| formula | symmetry | system | theory | frequency below which heat is carried (50%) [cm-1] | frequency below which heat is carried (90%) [cm-1] |
|---|---|---|---|---|---|
| MgZnTe2 | No. 33 | at 300 K | r2SCAN+rVV10 | 29 | 66 |